## MnPt2Al (P4/mmm)
PET-OMat-S (machine-learned potential) results
remark: not the ground state
lowest optical phonon at the zone centre (negative if imaginary): 69.07 cm⁻¹

## Al₂FeSc (P4/mmm)
DFT (PBEsol) results
remark: doubtful: it relaxed to a cell whose proportions differ from the given one's by over 8%
lowest optical phonon at the zone centre (negative if imaginary): 181.2 cm⁻¹

## AlZn₂BaGe (I4mm)
DFT (PBEsol) results
lowest optical phonon at the zone centre (negative if imaginary): 65.94 cm⁻¹

## Ti₂HfSiO₈ (Cmm2)
DFT (PBEsol) results
lowest optical phonon at the zone centre (negative if imaginary): -151.4 cm⁻¹

## NiRh₅Ir₄ (P4/mmm)
MACE-MPA-0 (machine-learned potential) results
lowest optical phonon at the zone centre (negative if imaginary): 55.30 cm⁻¹

## CuKFCl₂ (I4/mcm)
DFT (PBEsol) results
lowest optical phonon at the zone centre (negative if imaginary): -28.65 cm⁻¹

## Al₆CoGe₂ (P6̄2m)
DFT (PBEsol) results
lowest optical phonon at the zone centre (negative if imaginary): 90.08 cm⁻¹

## CaRbCO₃F (P6̄m2)
SevenNet-0 (machine-learned potential) results
lowest optical phonon at the zone centre (negative if imaginary): -74.54 cm⁻¹

## Zn₂AgPt₂ (P4/mbm)
DFT (PBEsol) results
lowest optical phonon at the zone centre (negative if imaginary): 19.49 cm⁻¹

## Sr2RhGa6 (P-3m1)
DFT (PBEsol) results
lowest optical phonon at the zone centre (negative if imaginary): 49.88 cm⁻¹

## Co₂WTi₃ (P4/mmm)
DFT (PBEsol) results
lowest optical phonon at the zone centre (negative if imaginary): 94.02 cm⁻¹

## TiNi8 (I4/mmm)
SevenNet-0 (machine-learned potential) results
lowest optical phonon at the zone centre (negative if imaginary): 168.7 cm⁻¹

## K₃Sb₂ (C2/c)
DFT (PBEsol) results
lowest optical phonon at the zone centre (negative if imaginary): 41.33 cm⁻¹

## Mn₂BaPAs (I4mm)
DFT (PBEsol) results
lowest optical phonon at the zone centre (negative if imaginary): 100.6 cm⁻¹

## Ca₅SrSe₆ (C2/m)
PET-OMat-S+D3(BJ) (machine-learned potential) results
lowest optical phonon at the zone centre (negative if imaginary): 97.64 cm⁻¹

## AuSbTe (C2/c)
PET-OMAD-S (machine-learned potential) results
remark: doubtful: it relaxed to a cell whose proportions differ from the given one's by over 8%
lowest optical phonon at the zone centre (negative if imaginary): 35.16 cm⁻¹

## ZnAgTi₄ (P4/mmm)
DFT (PBEsol) results
lowest optical phonon at the zone centre (negative if imaginary): 94.83 cm⁻¹

## Hg₄CdSe₄Te (I4̄m2)
DFT (PBEsol) results
lowest optical phonon at the zone centre (negative if imaginary): 14.85 cm⁻¹

## ZnAgAsO₄ (I4̄)
MACE-MPA-0+D3(BJ) (machine-learned potential) results
lowest optical phonon at the zone centre (negative if imaginary): 56.28 cm⁻¹

## CuAg₇ (P4/mmm)
PET-OMAD-S (machine-learned potential) results
lowest optical phonon at the zone centre (negative if imaginary): 48.19 cm⁻¹

## RuW₅Ta₆ (Immm)
DFT (PBEsol) results
lowest optical phonon at the zone centre (negative if imaginary): 116.1 cm⁻¹

## BeGeN₂ (I4̄2d)
DFT (PBEsol) results
lowest optical phonon at the zone centre (negative if imaginary): 256.0 cm⁻¹

## In₂Ta₃Se₆ (R32)
DFT (PBEsol) results
lowest optical phonon at the zone centre (negative if imaginary): 30.10 cm⁻¹

## NbRu2Fe (P4/mmm)
DFT (r2SCAN) results
lowest optical phonon at the zone centre (negative if imaginary): 136.9 cm⁻¹